r2SCAN gives Ru(i) in 4H-SiC (P6_3mc) (global-minimum configuration found for each charge state) (remark: not checked against measurements) a relaxation volume (charge +2, Fermi level at the valence band top) of 11.8 Å³, a relaxation volume (charge +2, Fermi level at the conduction band bottom) of 12.5 Å³, a slope of the formation energy with tensile biaxial strain in the (001) plane (charge +2, Fermi level at the valence band top) of -426 meV/% and a slope of the formation energy with tensile strain under uniaxial stress along [100] (charge +2, Fermi level at the valence band top) of -170 meV/%.

HSE06 gives C(Al) in wurtzite AlN (global-minimum configuration found for each charge state) (remark: not checked against measurements) a relaxation volume (charge -1, Fermi level at the valence band top) of -5.3 Å³, a relaxation volume (charge -1, Fermi level at the conduction band bottom) of -12.3 Å³, a slope of the formation energy with tensile biaxial strain in the (001) plane (charge -1, Fermi level at the valence band top) of -21 meV/%, a slope of the formation energy with tensile strain under uniaxial stress along [100] (charge -1, Fermi level at the valence band top, minimum over orientations) of -55 meV/% and a slope of the formation energy with tensile strain under uniaxial stress along [100] (charge -1, Fermi level at the valence band top, maximum over orientations) of 88 meV/%.

PBEsol gives Li(i) in diamond cubic Si (Fd-3m) (minimum-energy geometry along the jump path) (remark: the same calculation in r2SCAN missed its lab check) a relaxation volume (charge +1, Fermi level at the valence band top) of 6.3 Å³ and a relaxation volume (charge +1, Fermi level at the conduction band bottom) of 3.3 Å³.

DD-r2SCAN predicts that V(O)-V(Hf) in monoclinic HfO2 (P2_1/c) (global-minimum configuration found for each charge state) (remark: not checked against measurements) has a relaxation volume (charge -2, Fermi level at the valence band top) of 5.6 Å³, a relaxation volume (charge -2, Fermi level at the conduction band bottom) of 3.1 Å³, a slope of the formation energy with tensile biaxial strain in the (001) plane (charge -2, Fermi level at the valence band top) of -118 meV/% and a slope of the formation energy with tensile strain under uniaxial stress along [100] (charge -2, Fermi level at the valence band top) of -106 meV/%.

r2SCAN gives B(As) in cubic GaAs (global-minimum configuration found for each charge state) a relaxation volume (charge -2, Fermi level at the valence band top) of -18.0 Å³, a relaxation volume (charge -2, Fermi level at the conduction band bottom) of -53.4 Å³, a slope of the formation energy with tensile biaxial strain in the (001) plane (charge -2, Fermi level at the valence band top) of 93 meV/% and a slope of the formation energy with tensile strain under uniaxial stress along [110] (charge -2, Fermi level at the valence band top) of 46 meV/%.

DD-r2SCAN gives O(i)-H(i) in InGaZnO4 (P2/m) (cation-ordered structure, lowest-energy configuration for each charge state) (remark: not checked against measurements) a relaxation volume (charge +1, Fermi level at the valence band top) of 15.0 Å³, a relaxation volume (charge +1, Fermi level at the conduction band bottom) of 18.7 Å³, a slope of the formation energy with tensile biaxial strain in the (001) plane (charge +1, Fermi level at the valence band top) of -3 meV/% and a slope of the formation energy with tensile strain under uniaxial stress along [100] (charge +1, Fermi level at the valence band top) of -43 meV/%.

DD-r2SCAN predicts that a vacancy of In next to a vacancy of O in bixbyite In2O3 (Ia-3) (in its lowest form at each charge) (remark: not checked against measurements) has a relaxation volume (charge -1, Fermi level at the valence band top) of 3.9 Å³, a relaxation volume (charge -1, Fermi level at the conduction band bottom) of -1.8 Å³, a slope of the formation energy with tensile biaxial strain in the (001) plane (charge -1, Fermi level at the valence band top, minimum over orientations) of -71 meV/%, a slope of the formation energy with tensile biaxial strain in the (001) plane (charge -1, Fermi level at the valence band top, maximum over orientations) of -30 meV/%, a slope of the formation energy with tensile strain under uniaxial stress along [110] (charge -1, Fermi level at the valence band top, minimum over orientations) of -53 meV/% and a slope of the formation energy with tensile strain under uniaxial stress along [110] (charge -1, Fermi level at the valence band top, maximum over orientations) of 31 meV/%.

DD-r2SCAN gives Ir(i) in hexagonal GaN (global-minimum configuration found for each charge state) (remark: not checked against measurements) a relaxation volume (charge +3, Fermi level at the valence band top) of 16.1 Å³, a relaxation volume (charge +3, Fermi level at the conduction band bottom) of 34.2 Å³, a slope of the formation energy with tensile biaxial strain in the (001) plane (charge +3, Fermi level at the valence band top) of -487 meV/% and a slope of the formation energy with tensile strain under uniaxial stress along [100] (charge +3, Fermi level at the valence band top) of -164 meV/%.

r2SCAN gives Ge(i) in diamond (C) (minimum-energy geometry along the jump path) (remark: a rival form or path lies close; this method missed its lab check) a relaxation volume (charge +2, Fermi level at the valence band top) of 21.4 Å³ and a relaxation volume (charge +2, Fermi level at the conduction band bottom) of 23.1 Å³.

HSE06 gives Cu on In's site in zinc-blende InP (F-43m) (in its lowest form at each charge) a relaxation volume (charge 0) of -16.4 Å³, a slope of the formation energy with tensile biaxial strain in the (001) plane (charge 0) of 66 meV/%, a slope of the formation energy with tensile strain under uniaxial stress along [110] (charge 0, minimum over orientations) of 13 meV/% and a slope of the formation energy with tensile strain under uniaxial stress along [110] (charge 0, maximum over orientations) of 52 meV/%.

HSE06 gives Tc on Ga's site in beta-Ga2O3 (C2/m) (in its lowest form at each charge) (remark: not checked against measurements) a relaxation volume (charge +1, Fermi level at the valence band top) of 3.5 Å³ and a relaxation volume (charge +1, Fermi level at the conduction band bottom) of 10.9 Å³.

HSE06 gives a vacancy of O next to a vacancy of O in HfZrO4 (Pc) (an ordered alloy, in its lowest form at each charge) (remark: not checked against measurements) a relaxation volume (charge +2, Fermi level at the valence band top) of -2.1 Å³, a relaxation volume (charge +2, Fermi level at the conduction band bottom) of 1.4 Å³, a slope of the formation energy with tensile biaxial strain in the (001) plane (charge +2, Fermi level at the valence band top) of 52 meV/% and a slope of the formation energy with tensile strain under uniaxial stress along [100] (charge +2, Fermi level at the valence band top) of 5 meV/%.

r2SCAN predicts that Mn(Mg) in rock-salt MgO (global-minimum configuration found for each charge state) (remark: not checked against measurements) has a relaxation volume (charge +1, Fermi level at the valence band top) of 0.8 Å³ and a relaxation volume (charge +1, Fermi level at the conduction band bottom) of 10.6 Å³.

DD-r2SCAN gives Zn on Al's site in α-Al2O3 (R-3c) (in its lowest form at each charge) (remark: not checked against measurements) a relaxation volume (charge -1, Fermi level at the valence band top) of 5.6 Å³, a relaxation volume (charge -1, Fermi level at the conduction band bottom) of -2.5 Å³, a slope of the formation energy with tensile biaxial strain in the (001) plane (charge -1, Fermi level at the valence band top) of -253 meV/% and a slope of the formation energy with tensile strain under uniaxial stress along [100] (charge -1, Fermi level at the valence band top) of -89 meV/%.

r2SCAN gives Co(i) in Ni2Al3 (P-3m1) (remark: it's magnetic in only some functionals) a relaxation volume (180-site supercell) of 2.3 Å³, a distance from the defect atom to the nearest Al atom of 2.48 Å, a Bader charge of the Co defect atom of -1.53 e and a local magnetic moment of the Co defect atom along the cell's of 1.23 μB.

PBEsol gives V(Ir)-Zn(Ir) in face-centered cubic Ir (minimum-energy geometry along the jump path) (remark: this method missed its lab check) a relaxation volume of -5.4 Å³.